Simulation summary

At the RPBE level, NaLiTaNbO$_{6}$ (R3) (remark: doubtful: it includes the strain energy of another functional's geometry) shows an enthalpy of formation of -2.44 eV per atom. At the WC level, MgLiP (P$\bar{6}$2m) (remark: doubtful: it includes the strain energy of another functional's geometry) shows an enthalpy of formation of -0.72 eV per atom. According to PET-OMat-S (machine-learned potential), HfMoSe4 (#115) (remark: doubtful) has an enthalpy of formation of -0.48 eV per atom. At the LDA level, MgZnHfSe4 (C2/m) (remark: doubtful: it includes the strain energy of another functional's geometry) shows an enthalpy of formation of -0.94 eV per atom. According to r²SCAN, BaVBi2 (I4/mmm) (remark: doubtful: it includes the strain energy of another functional's geometry) has an enthalpy of formation of -0.44 eV per atom. At the PBE level, KHgAs (P6$_{3}$mc) (remark: doubtful: it includes the strain energy of another functional's geometry) shows an enthalpy of formation of -0.30 eV per atom. According to PBE, CuNiSeTe (R3m) (remark: doubtful: it includes the strain energy of another functional's geometry) has an enthalpy of formation of 0.07 eV per atom. At the PBE level, Al$_{4}$PAs$_{3}$ (R3m) shows an enthalpy of formation of -0.52 eV per atom. According to PET-MAD-S 1.6 (machine-learned potential), Ti$_{3}$Mo$_{3}$C$_{2}$N$_{4}$ (P3m1) has an enthalpy of formation of -0.91 eV per atom. According to MACE-MPA-0 (machine-learned potential), MnFeCoAl (F$\bar{4}$3m) has an enthalpy of formation of -0.29 eV per atom. At the WC level, NaLiNbO$_{2}$ (P3m1) (remark: doubtful: it includes the strain energy of another functional's geometry) shows an enthalpy of formation of -1.74 eV per atom. According to PBE, Be$_{15}$Nb$_{6}$Ni$_{8}$ (Fm$\bar{3}$m) has an enthalpy of formation of -0.38 eV per atom. According to SevenNet-l3i5 (machine-learned potential), HfTiCr$_{2}$N$_{4}$ (P2/m) has an enthalpy of formation of -1.02 eV per atom. At the r²SCAN level, LuSiGeNbO$_{8}$ (I$\bar{4}$m2) shows an enthalpy of formation of -2.85 eV per atom. At the PBEsol level, MgSn$_{2}$O$_{5}$ (Cmcm) shows an enthalpy of formation of -2.00 eV per atom. At the PET-MAD-S 1.6 (machine-learned potential) level, GaYN$_{2}$ (P4/mmm) shows an enthalpy of formation of -0.86 eV per atom. At the MACE-MPA-0 (machine-learned potential) level, WSiC$_{2}$ (P3m1) shows an enthalpy of formation of 0.10 eV per atom. At the PBE+U level, CoTl$_{2}$O$_{4}$ (Cmcm) shows an enthalpy of formation of -1.07 eV per atom. At the SevenNet-l3i5 (machine-learned potential) level, Al$_{5}$Sb$_{4}$As (R3m) shows an enthalpy of formation of -0.22 eV per atom. According to RPBE, LaBiAl2O6 (P4/mmm) has an enthalpy of formation of -2.46 eV per atom. According to PBE+U, FeCr2O5 (Amm2) has an enthalpy of formation of -1.98 eV per atom. At the LDA level, Fe$_{3}$Pt$_{4}$Ni$_{5}$ (Pmmm) (remark: doubtful: it includes the strain energy of another functional's geometry) shows an enthalpy of formation of -0.12 eV per atom. At the r²SCAN level, TiWRuCu (P4mm) shows an enthalpy of formation of -0.10 eV per atom. At the PBEsol level, Mo$_{3}$Re$_{7}$ (P3m1) shows an enthalpy of formation of 0.14 eV per atom.